Computed values

Calculations on GaFe4 (space group I4/m) with r²SCAN yield a ρ of 7.98 g/cm³, a ΔE vs. competing phases of 69 meV/atom, a cohesive energy E_c of 4.34 eV/atom and a density of states at the Fermi energy of 0.62 per eV per atom.
Calculations on Ge4SbSe5 (space group Immm) with r²SCAN+rVV10 yield a ρ of 5.90 g/cm³, a ΔE vs. competing phases of 139 meV/atom, a cohesive energy E_c of 3.36 eV/atom and a density of states at the Fermi energy of 0.28 per eV per atom.
With r²SCAN, we obtain for NiErSi2 (space group Cmcm) a ρ of 7.43 g/cm³, a ΔE vs. competing phases of -28 meV/atom and a density of states at the Fermi energy of 0.33 per eV per atom.
With PBEsol, we obtain for cubic perovskite BaNbO3 (space group Pm-3m) a ρ of 6.84 g/cm³, a ΔE vs. competing phases of -22 meV/atom and a density of states at the Fermi energy of 0.24 per eV per atom.
Calculations on Hf4CN3 (space group R-3m) with r²SCAN yield a ρ of 13.48 g/cm³, a ΔE vs. competing phases of 23 meV/atom, a cohesive energy E_c of 7.65 eV/atom and a density of states at the Fermi energy of 0.26 per eV per atom.
Calculations on HfRh6Al5 (space group Cmmm) with r²SCAN yield a ρ of 9.23 g/cm³, a ΔE vs. competing phases of 23 meV/atom, a cohesive energy E_c of 5.87 eV/atom and a density of states at the Fermi energy of 0.30 per eV per atom.
With r²SCAN+U, we obtain for TeO3 (space group R-3c) (no spin) a ρ of 6.32 g/cm³. Experiment gives TeO3 (R-3c) a density of 5.07 g/cm³.
With r²SCAN+rVV10, we obtain for Al2BaTe4 (space group P4/nbm) a ρ of 4.75 g/cm³, a ΔE vs. competing phases of -70 meV/atom and a cohesive energy E_c of 3.88 eV/atom.
With r²SCAN, we obtain for Heusler ScPd2In (space group Fm-3m) a ρ of 8.88 g/cm³, a ΔE vs. competing phases of -49 meV/atom, a cohesive energy E_c of 4.54 eV/atom and a density of states at the Fermi energy of 0.48 per eV per atom.
With r²SCAN+rVV10, we obtain for SnSrS3 (space group Pnma) a ρ of 4.44 g/cm³, a ΔE vs. competing phases of -23 meV/atom and a cohesive energy E_c of 4.24 eV/atom.
Calculations on inverse spinel Fe2MgO4 (space group Imma) with r²SCAN+U+rVV10 yield a ρ of 4.55 g/cm³. Experimentally, Fe2MgO4 (spinel, Fd-3m) has a density of 4.52 g/cm³ (given as specific gravity).
With r²SCAN, we obtain for Bi7GaV24O72 (space group C2) (no spin) a ρ of 4.19 g/cm³ and a cohesive energy E_c of 5.50 eV/atom.
Calculations on Zn2CdSe3 (space group Cmc2_1) with r²SCAN+rVV10 yield a ρ of 5.48 g/cm³, a ΔE vs. competing phases of 5 meV/atom and a cohesive energy E_c of 2.92 eV/atom.
Calculations on pyrochlore Nd2Ce2O7 with HSE06 yield a ρ of 6.73 g/cm³ and a ΔE vs. competing phases of 51 meV/atom.
Calculations on Bi4Ge5IrO18 (space group Pm) with r²SCAN yield a ρ of 6.73 g/cm³ and a cohesive energy E_c of 4.54 eV/atom.
Calculations on L12 La3In (space group Pm-3m) with r²SCAN+rVV10 yield a ρ of 6.90 g/cm³, a ΔE vs. competing phases of 5 meV/atom, a cohesive energy E_c of 4.23 eV/atom and a density of states at the Fermi energy of 1.31 per eV per atom.
Calculations on Sc4SrSi5O17 (space group P2_1/m) with r²SCAN+rVV10 yield a ρ of 3.56 g/cm³, a ΔE vs. competing phases of 0 meV/atom and a cohesive energy E_c of 6.84 eV/atom.
Calculations on RbAu2Bi4 (space group P42/mnm) with r²SCAN+rVV10 yield a ρ of 10.59 g/cm³, a ΔE vs. competing phases of 48 meV/atom, a cohesive energy E_c of 2.79 eV/atom and a density of states at the Fermi energy of 0.24 per eV per atom.
With r²SCAN, we obtain for Ni5LaGe3 (space group Cmcm) a ρ of 8.08 g/cm³, a ΔE vs. competing phases of -20 meV/atom, a cohesive energy E_c of 4.83 eV/atom and a density of states at the Fermi energy of 0.54 per eV per atom.
With r²SCAN+rVV10, we obtain for SnCu2Te3 (space group Imm2) a ρ of 6.16 g/cm³, a ΔE vs. competing phases of 18 meV/atom, a cohesive energy E_c of 3.36 eV/atom and a density of states at the Fermi energy of 0.07 per eV per atom. Experimentally, SnCu2Te3 (phase not stated) has a density of 6.23 g/cm³ (directly measured, not X-ray).
Calculations on CsKSnS3 (space group C2/m) with r²SCAN yield a ρ of 3.18 g/cm³, a ΔE vs. competing phases of -1 meV/atom and a cohesive energy E_c of 3.38 eV/atom.
With PBEsol, we obtain for NbZrN (space group P4/nmm) a ρ of 7.76 g/cm³, a ΔE vs. competing phases of 48 meV/atom and a density of states at the Fermi energy of 0.48 per eV per atom.
With r²SCAN, we obtain for Al2CoMn (space group Fm-3m) (NM calculation) a ρ of 5.96 g/cm³, a cohesive energy E_c of 3.94 eV/atom and a density of states at the Fermi energy of 1.647 per eV per atom.
With r²SCAN+rVV10, we obtain for Hf6ON2 (space group P-31m) a ρ of 13.58 g/cm³, a ΔE vs. competing phases of 34 meV/atom, a cohesive energy E_c of 7.41 eV/atom and a density of states at the Fermi energy of 0.64 per eV per atom.
Calculations on BaSiTeO6 (space group P312) with r²SCAN+rVV10 yield a ρ of 5.20 g/cm³, a ΔE vs. competing phases of 3 meV/atom and a cohesive energy E_c of 5.30 eV/atom.
Calculations on La32SbN31 (space group Pm-3m) with r²SCAN yield a ρ of 6.77 g/cm³, a ΔE vs. competing phases of 73 meV/atom and a cohesive energy E_c of 5.79 eV/atom.
Calculations on beta-Sr2SiO4 (space group P2_1/c) with r²SCAN yield a ρ of 4.54 g/cm³, a ΔE vs. competing phases of -59 meV/atom and a cohesive energy E_c of 6.08 eV/atom. Experimentally, Sr2SiO4 (orthorhombic, Pnma) has a density of 4.5 g/cm³ (298 K).
Calculations on ReSn7Cd8Cu16Te16S16 (space group Fmm2) with r²SCAN+rVV10 yield a ρ of 5.74 g/cm³, a ΔE vs. competing phases of 91 meV/atom and a cohesive energy E_c of 3.41 eV/atom.
With r²SCAN, we obtain for InAg8 (space group I4/mmm) a ρ of 10.15 g/cm³, a ΔE vs. competing phases of 7 meV/atom, a cohesive energy E_c of 2.84 eV/atom and a density of states at the Fermi energy of 0.26 per eV per atom.
With r²SCAN, we obtain for LiY16Si31 (space group Fmm2) a ρ of 4.17 g/cm³, a ΔE vs. competing phases of 85 meV/atom, a cohesive energy E_c of 4.99 eV/atom and a density of states at the Fermi energy of 0.52 per eV per atom.
With r²SCAN+U, we obtain for Mo8Zr7FeO32 (space group C2) a ρ of 6.49 g/cm³ and a ΔE vs. competing phases of 65 meV/atom.
Calculations on AlTi2B6 (space group P6/mmm) with r²SCAN yield a ρ of 4.07 g/cm³, a cohesive energy E_c of 6.29 eV/atom and a density of states at the Fermi energy of 0.164 per eV per atom.